First-principles data

We ran r²SCAN on Sm<sub>3</sub>WO<sub>6</sub>(BO<sub>3</sub>) (P6<sub>3</sub>, hexagonal) and found that its K<sub>0</sub> is 139 GPa. When EuRh<sub>2</sub>Ge<sub>2</sub> (europium rhodium germanide) (I4/mmm, tetragonal) is calculated with r²SCAN, the K<sub>0</sub> is 107 GPa. When intermetallic Zr<sub>4</sub>RhBi<sub>2</sub> (I4/mcm, tetragonal) is calculated with r²SCAN, the K<sub>0</sub> is 86 GPa. We ran r²SCAN on Y<sub>3</sub>Zr<sub>3</sub>Rh<sub>9</sub>Si<sub>2</sub> (yttrium zirconium rhodium silicide) (P-62m, hexagonal) and found that its K<sub>0</sub> is 165 GPa. When intermetallic Nb<sub>6</sub>Mo<sub>5</sub>Pd (Immm, orthorhombic) is calculated with r²SCAN, the K<sub>0</sub> is 220 GPa. When intermetallic Y<sub>2</sub>PtAu<sub>3</sub>Al<sub>4</sub> (P-4m2, tetragonal) is calculated with r²SCAN, the K<sub>0</sub> is 117 GPa. We ran r²SCAN on intermetallic BaMg<sub>6</sub>In<sub>2</sub> (P4/mmm, tetragonal) and found that its K<sub>0</sub> is 37 GPa. When Au2SiTe3 (Cc) is calculated with r²SCAN+rVV10, the K<sub>0</sub> is 31 GPa. When La<sub>3</sub>Al<sub>2</sub>Ge<sub>2</sub> (lanthanum aluminum germanide) (Immm, orthorhombic) is calculated with r²SCAN, the K<sub>0</sub> is 66 GPa. We ran r²SCAN on Ti2B3 (Cmcm) and found that its K<sub>0</sub> is 240 GPa. When intermetallic FeNi<sub>9</sub>Ga<sub>2</sub> (P4/mmm, tetragonal) is calculated with r²SCAN, the K<sub>0</sub> is 205 GPa. We ran r²SCAN on Ba7Ru4O15Cl2 (R-3m) and found that its K<sub>0</sub> is 69 GPa. When ZnRuSbO<sub>6</sub> (P4<sub>2</sub>nm, tetragonal) is calculated with r²SCAN, the K<sub>0</sub> is 199 GPa. When TaNbC (tantalum niobium carbide) (P3m1, trigonal) is calculated with r²SCAN, the K<sub>0</sub> is 253 GPa. We ran r²SCAN on intermetallic Sc<sub>2</sub>Pd<sub>2</sub>Zn<sub>3</sub> (C2/m, monoclinic) and found that its K<sub>0</sub> is 109 GPa. We ran r²SCAN on intermetallic ScAu<sub>4</sub>Zn<sub>2</sub>Al (R-3m, rhombohedral) and found that its K<sub>0</sub> is 117 GPa. When MnTiS3 (R-3) is calculated with r²SCAN, the K<sub>0</sub> is 79 GPa. We ran r²SCAN on intermetallic CoAl<sub>12</sub> (Im-3, cubic) and found that its K<sub>0</sub> is 96 GPa. When MgAgAs-type ScAuSn is calculated with r²SCAN, the K<sub>0</sub> is 101 GPa. We ran r²SCAN+U on KLiMn2Si4O12 (C2/m) and found that its K<sub>0</sub> is 77 GPa. We ran r²SCAN on Rh<sub>12</sub>GaB<sub>6</sub> (rhodium gallium boride) (Im-3, cubic) and found that its K<sub>0</sub> is 235 GPa. We ran r²SCAN+U on Ca<sub>2</sub>BiFeO<sub>6</sub> (calcium bismuth iron oxide) (C2/m, monoclinic) and found that its K<sub>0</sub> is 151 GPa. We ran r²SCAN on intermetallic Ba<sub>2</sub>Pd<sub>4</sub>GaSn (P-3m1, trigonal) and found that its K<sub>0</sub> is 59 GPa. When intermetallic BaCuIn<sub>6</sub> (P4/mmm, tetragonal) is calculated with r²SCAN, the K<sub>0</sub> is 48 GPa. When intermetallic Ca<sub>8</sub>Mg<sub>2</sub>Ir (C2/m, monoclinic) is calculated with r²SCAN, the K<sub>0</sub> is 24 GPa. When intermetallic Sc<sub>2</sub>AuZn<sub>3</sub> (Fmmm, orthorhombic) is calculated with r²SCAN, the K<sub>0</sub> is 96 GPa. We ran r²SCAN on intermetallic La<sub>2</sub>RhIr (Amm2, orthorhombic) and found that its K<sub>0</sub> is 87 GPa. When Ni3Zn2As (R-3m) is calculated with r²SCAN, the K<sub>0</sub> is 157 GPa. We ran r²SCAN on SrMgPt<sub>2</sub>Ge<sub>2</sub> (strontium magnesium platinum germanide) (P-3m1, trigonal) and found that its K<sub>0</sub> is 90 GPa. We ran r²SCAN+rVV10 on CdS<sub>2</sub>O<sub>3</sub>·2H<sub>2</sub>O (P2<sub>1</sub>/c, monoclinic) and found that its K<sub>0</sub> is 34 GPa. We ran r²SCAN on Mg<sub>2</sub>Rh<sub>2</sub>Si (magnesium rhodium silicide) (P4/mbm, tetragonal) and found that its K<sub>0</sub> is 129 GPa. When Y3CuSnS7 (P63) is calculated with r²SCAN, the K<sub>0</sub> is 64 GPa.